DFT results

compound & space group & case & method & remark & result & experimental value \\
\hline
Ru5Ir6Co & Immm & - & DFT-r2SCAN & - & energy of formation -0.01 eV per atom & - \\
P3 Sb1 Sn2 Sr4 & Cm, No. 8 & - & PET-OMat-S (machine-learned potential) & - & bulk modulus 37 GPa & - \\
Ni2InGa2 & - & (10-10) film, about 11 Å thick (on the ordered crystal's own axes), with Pb for the outermost Ga & DFT-PBEsol & - & density of states within about 0.2 eV of the Fermi level 0.550 states/eV per atom & - \\
tetragonal AgInSe2 & - & (110) surface plane, 4.3 Å film & WC & doubtful: it includes the strain energy of another functional's geometry & surface energy 0.30 J/m² & - \\
Ir1 Nb1 Ta1 Ti1 & F-43m, No. 216 & - & DFT-r2SCAN & - & density of states within about 0.4 eV of the Fermi level 0.795 states/eV per atom & - \\
Mg3N2 & Ia-3 & Cr substituting for Mg, 1 in 24 & HISS & - & calculated widest gap near the Fermi level 2.330 eV; calculated gap between filled and empty levels 2.330 eV; net spin moment of the cell 4 μB; largest spin moment on one atom 3.132 μB & undoped Mg3N2 (anti-bixbyite, Ia-3): band gap = 2.8 eV \\
La5 Mg6 Sr1 & - & slab cut parallel to the (001) plane, about 8 Å thick ({110} on the underlying cubic axes), with Lu for the outermost La & PBEsol+SOC & - & calculated band gap 0.00 eV & - \\
Mg4Pt2PdAu & R-3m & - & DFT-PBEsol & - & density of states within about 0.4 eV of the Fermi level 0.334 states/eV per atom & - \\
N3 Y2 Zr2 & C2/m, No. 12 & - & DFT-r2SCAN & - & energy of formation -1.69 eV per atom & - \\
In6 Ni1 Rh5 & P2/m, No. 10 & neutral indium monovacancy (next to 6 In, 1 Ni and 7 Rh), 24-atom cell & DFT-HSE06 & - & density of states within about 0.4 eV of the Fermi level 0.293 states/eV per atom & - \\
As1 Cr1 Te1 & Pca21, No. 29 & (100) surface plane, 12.6 Å film & DFT-PBEsol & - & ionization potential 4.83 eV & - \\
As4 Ga6 In1 P3 & R3m, No. 160 & - & DFT-r2SCAN & - & calculated widest gap near the Fermi level 1.082 eV; calculated gap between filled and empty levels 1.082 eV & - \\
LaYSi2O7 & C2 & - & DFT-PBEsol & - & volume 13.6 Å³ per atom & - \\
As2 Cd1 In2 P2 Sn1 & Fmm2, No. 42 & - & DFT-r2SCAN & - & hole mass (harmonic mean over directions) 0.116 m_e; shear modulus (Hill average) 30.18 GPa; Young's modulus (Hill average) 77.80 GPa; energy of mixing from CdIn2SnAs4 and CdIn2SnP4 in the I-42m structure 5.192 meV/atom; Poisson's ratio (Hill average) 0.289; longitudinal speed of sound in a polycrystal 4.434 km/s & - \\
Bi3 Ca5 & P63/mcm, No. 193 & - & BEEF-vdW & - & density of states within about 0.4 eV of the Fermi level 0.310 states/eV per atom & - \\
As2 Ga2 In5 P5 & Imm2, No. 44 & neutral indium monovacancy (site 4 of 5), 28-atom cell & DFT-r2SCAN & - & calculated widest gap near the Fermi level 0.694 eV; calculated gap between filled and empty levels 0.000 eV & - \\
Ba3 Ge4 & Immm, No. 71 & (010) surface plane, 5.0 Å film & DFT-PBEsol & - & work function 2.44 eV & - \\
ZrIn2Ga & P4/mmm & neutral In-on-Ga antisite, 32-atom cell, from the pure elements & DFT-r2SCAN & - & defect formation energy 0.28 eV & - \\
Ta2TiW3Mo10 & Pmmm & - & EAM (force field) & - & bulk modulus 263 GPa & - \\
Ta2Mo5 & R-3m & (0001) surface, 12.8 Å film & HSEsol+SOC & - & work function 3.96 eV & - \\
B1 I12 Zr6 & R-3, No. 148 & neutral native boron interstitial, 38-atom cell & DFT-HSE06 & - & density of states within about 0.4 eV of the Fermi level 0.204 states/eV per atom & - \\
Cu3 In2 Pd4 & C2/m, No. 12 & - & DFT-r2SCAN & - & energy of formation -0.34 eV per atom & - \\
Ag1 Te6 Ti3 & R-3, No. 148 & (11-20) surface plane, 13.1 Å film & HSEsol & - & work function 5.12 eV & - \\
FePdNi4 & C2/m & (100) surface, 11.3 Å film & HSEsol & - & density of states within about 0.2 eV of the Fermi level 0.295 states/eV per atom; spin polarisation near the Fermi level -21.99 %; largest spin moment on one atom 3.491 μB & - \\
Cu2InAlSSe3 & P1 & neutral Cu-on-Al antisite, 40-atom cell, from the pure elements & DFT-PBEsol & doubtful & defect formation energy 2.03 eV & - \\
Mn2 S4 Ti1 & Cm, No. 8 & (010) surface plane, 8.0 Å film & DFT-PBEsol & doubtful & surface energy 0.91 J/m² & - \\
C1 Hf3 N2 & P4/mmm, No. 123 & neutral nitrogen monovacancy (site 1 of 3), 48-atom cell & SG4 & - & density of states within about 0.4 eV of the Fermi level 0.260 states/eV per atom & - \\
ordered Sn0.25Si0.25Ge0.5 & Cm, No. 8 & neutral tin on the silicon site (site 2 of 4), 32-atom cell, from the pure elements & DFT (LDA) & doubtful: it includes the strain energy of another functional's geometry & defect formation energy -0.01 eV & - \\
Ta8Ru & I4/mmm & - & DFT-r2SCAN & - & energy of formation -0.14 eV per atom & - \\
Hf1 P4 V6 & P-6m2, No. 187 & neutral hafnium on the vanadium site (4-fold site), 33-atom cell & DFT-PBEsol & - & density of states within about 0.4 eV of the Fermi level 0.821 states/eV per atom & - \\
Fe1 Ni8 Pt3 & P2/m, No. 10 & - & DFT-r2SCAN & - & lattice constant a 5.139 Å; lattice constant b 3.629 Å; lattice constant c 8.130 Å & - \\
CsAsF4 & C2 & (100) surface, 11.4 Å film & WC & - & surface energy 0.13 J/m² & - \\